Computed values

ZnSc2(SeO3)4 (No. 7) by r²SCAN -> average Bader volume of Zn 11.1 Å^3, average Bader volume of Sc 8.5 Å^3, average Bader volume of Se 16.3 Å^3, average Bader volume of O 16.2 Å^3
KBaNpS4 (No. 107) by r²SCAN+rVV10 -> average Bader volume of K 22.6 Å^3, average Bader volume of Ba 29.5 Å^3, average Bader volume of Np 17.4 Å^3, average Bader volume of S 34.6 Å^3